First-principles data

[HSE06] Ba2LaRuS6 (Fm-3m) (remark: not the ground state; doubtful: it includes the strain energy of another functional's geometry): formation energy = -1.44 eV per atom
[PBEsol] MgTi2O4 (Cmcm): volume = 9.6 Å³ per atom
[PBEsol] BaAgSi (P63/mmc): bulk modulus = 52 GPa
[vdW-DF-C09] ordered NbS0.5Se1.5 (P-6m2): density of states within about 0.4 eV of the Fermi level = 0.743 states/eV per atom
[PET-OMAD-S (machine-learned potential)] Mg5ZrTa3 (Imm2): volume = 20.3 Å³ per atom
[LDA] Sc2Te3 (Fddd), (001) surface plane, 18.2-Å-thick slab: calculated band gap = 0.24 eV
[r2SCAN] W2MoGe2Si4 (I4mm): lattice constant a = 3.246 Å, lattice constant c = 23.81 Å, density = 9.546 g/cm³, mean distance to the nearest neighbour = 2.595 Å, shortest distance between two atoms = 2.555 Å
[PBEsol] BaCaCuBiO5 (P4mm), N-for-O substitution (4-fold site), 1 in every 20 substituted (remark: doubtful): net spin moment of the cell = 0.001 μB, largest spin moment on one atom = 0.000 μB
[r²SCAN+SOC] Hf2TiInC (P2/m), Sc substituting for Hf, 1 in 12: density of states within about 0.4 eV of the Fermi level = 0.620 states/eV per atom
[PBEsol] Cs6TaNbPo8 (P-43m): volume = 48.4 Å³ per atom
[r²SCAN+D4] CsLuTe2 (R-3m), neutral Te self-interstitial, 28-atom supercell, elemental reference states: formation energy = 1.78 eV
[r²SCAN+rVV10] MgFe4Sn6 (I-42m), (100) surface plane, 9.8-Å-thick slab (remark: doubtful: it includes the strain energy of another functional's geometry): surface energy = 0.96 J/m²
[PBEsol] Zr5NbC5 (C2/m), (100) surface plane, 4.9-Å-thick slab: density of states within about 0.2 eV of the Fermi level = 0.617 states/eV per atom
[SevenNet-0 (machine-learned potential)] CaIrAl5Ga (P4mm): transverse speed of sound in a polycrystal = 2.098 km/s, elastic Debye temperature = 262.9 K
[PBEsol] Ca2IrZn6 (P-3m1), (0001) surface plane, 11.9-Å-thick slab: surface energy = 1.03 J/m²
[r2SCAN] Mg4La3Sc (P4/mmm), neutral Mg monovacancy (9-fold site), 32-atom supercell, elemental reference states: formation energy = 1.55 eV
[optB88-vdW] SrMn2C2 (I4/mmm), (100) surface plane, 5.3-Å-thick slab: density of states within about 0.2 eV of the Fermi level = 0.698 states/eV per atom, spin polarisation near the Fermi level = -32.61 %, largest spin moment on one atom = 2.193 μB
[N12] SrLa5In6 (Immm), (001) surface plane, 8.3-Å-thick slab (remark: doubtful: it includes the strain energy of another functional's geometry): surface energy = 0.88 J/m²
[PBEsol] KCrSeTe (R3m): calculated band gap = 0.55 eV
[PBEsol] Rh2ZnGe (P4/mmm), (110) surface plane, 6.4-Å-thick slab: work function = 4.76 eV
[HSE06+D3] Hf2ZrS2Se4 (C2/m), ultrathin sheet, 2 layers thick (remark: doubtful): electron effective mass = 0.38 electron masses
[r2SCAN] V5S8 (C2/m), Cu-for-S substitution (site 2 of 3), 1 in every 16 substituted: lattice constant a = 11.35 Å, lattice constant b = 6.918 Å, lattice constant c = 8.031 Å, mean distance from the doped site to its 3 nearest neighbours = 2.655 Å, change in volume per atom = 3.545 %
[PBEsol] Hf2PdZnGe2 (Pmc21), Au-for-Zn substitution, 1 in every 4 substituted: substitution energy = -0.34 eV
[PBEsol] CrPd3Au2 (P2/m), Co-for-Pd substitution (next to 6 Au, 2 Cr and 4 Pd), 1 in every 12 substituted: substitution energy = 0.92 eV
[mBEEF] Y2Ni2Ga (Immm): density of states within about 0.2 eV of the Fermi level = 0.638 states/eV per atom
[r2SCAN] alpha-FeMoO4 (C2/m), neutral O vacancy (site 4 of 5), 24-atom cell (remark: doubtful): mean outward shift of the defect site's first shell of neighbours = 0.273 Å, largest shift of a host atom = 0.364 Å
[HISS] La4Zn3Ga (R-3m): calculated band gap = 0.00 eV
[PBEsol] NbMnCoGa (F-43m), (110) surface plane, 6.2-Å-thick slab: mean distance to the nearest neighbour = 2.470 Å, distance between the film's outermost nuclei = 4.373 Å, shortest distance between two atoms = 2.404 Å
[SCAN+rVV10] MgZn2HgTe4 (I-4): formation energy = -0.49 eV per atom
[LDA] KNa4CuO2Se (P4/mmm): calculated widest gap near the Fermi level = 1.394 eV, calculated gap between filled and empty levels = 1.394 eV
[HSE06] ThSnI6 (P-31c), Zr-for-Th substitution, 1 in every 4 substituted: calculated widest gap near the Fermi level = 1.889 eV, calculated gap between filled and empty levels = 1.889 eV
[HSE06] InGa5Sb6 (P2), Sn-for-Sb substitution (next to 3 Ga and 1 In), 1 in every 12 substituted: calculated widest gap near the Fermi level = 0.309 eV, calculated gap between filled and empty levels = 0.000 eV